Calculations on Mg on Al's site in a stack of amorphous Al2O3 between Ru(0001) electrodes (2.4 Å from the electrode's outer plane at interface 1, at a site bonded to 3 O + 2 Ru, 10.5×10¹³ per cm²) with r2SCAN (remark: one site in one model) yield a number of electrons transferred from the defect to the electrode (Bader) of -0.39, a d(Mg–O), shortest bond of the Mg atom of 1.9 Å and a Q_Bader(Mg) of 1.70 e.